Calculated properties

1. TaYN2O (Pmc21): DFT-HSE06 density 8.316 g cm⁻³, mean nearest-neighbor separation 2.024 Å, lattice parameter along the a axis 3.948 Å, b lattice parameter 5.556 Å, c-axis lattice parameter 5.714 Å, mean bond length between the Y site and its 6 nearest neighbours 2.444 Å
2. CoFe2 (P-3m1): DFT (LDA) cell volume per atom 10.6 A^3/atom
3. Al4Ga2CuY (P4/mmm): DFT-PBEsol (remark: without LO-TO splitting) highest Γ-point phonon frequency 354 cm⁻¹
4. TlHF2 (R-3m): AFQMC cohesive energy 3.380 eV/atom